Computed values

According to PBEsol, In₂Al₂SbAs₃ (No. 156) has an energy of formation of -0.21 eV per atom.

At the vdW-DF-cx level, ZrNbNi₁₂Sb₂ (No. 139) (remark: doubtful: it includes the strain energy of another functional's geometry) shows an energy of formation of -0.23 eV per atom.

At the LDA level, Ge₂HfSe₂Te₂ (No. 12) (remark: doubtful: it includes the strain energy of another functional's geometry) shows an energy of formation of -0.35 eV per atom.

At the r2SCAN level, Si4CSn3 (Cm) shows an energy of formation of 0.39 eV per atom.

At the optB86b-vdW level, LaIr₂Zn₂ (No. 139) (remark: doubtful: it includes the strain energy of another functional's geometry) shows an energy of formation of -0.38 eV per atom.

According to rMS-RPBEl, YPt₂Si (No. 194) has an energy of formation of -1.10 eV per atom.

According to PBEsol, Y₄CuZnGa₂ (No. 166) has an energy of formation of -0.48 eV per atom.

At the PBEsol level, B2 TiNi shows an energy of formation of -0.36 eV per atom. In the lab, TiNi (Pm-3m) shows a formation enthalpy of -15.9 kcal/mol (CsCl type, 298 K).

According to PET-OMat-S (machine-learned potential), ZrSiC₂ (No. 186) has an energy of formation of 0.03 eV per atom.

According to HSE06, CoPtAg₂Al₄ (No. 99) has an energy of formation of -0.43 eV per atom.

According to r2SCAN, HgZn3Se3Te (P3m1) has an energy of formation of -0.59 eV per atom.

According to PBEsol, Al₆TeO₁₂ (No. 148) has an energy of formation of -2.62 eV per atom.